{"formula": "ordered AlSb0.75As0.25", "sg": "R3m", "xc": "PBEsol", "ΔHf [eV atom⁻¹]": -0.2}
{"formula": "Mo2CSi", "sg": "Pmm2", "xc": "MACE-MPA-0 (machine-learned potential)", "remark": "doubtful: it relaxed to a cell whose proportions differ from the given one's by over 8%", "polycrystalline shear modulus in the Voigt-Reuss-Hill approximation [GPa]": 58.57, "aggregate Young's modulus Y (VRH) [GPa]": 158.9, "Voigt-Reuss-Hill Poisson ratio ν_VRH": 0.357, "polycrystalline P-wave velocity [km/s]": 6.014, "shear sound speed (polycrystalline) [km/s]": 2.837, "θD from elastic constants [K]": 401.9}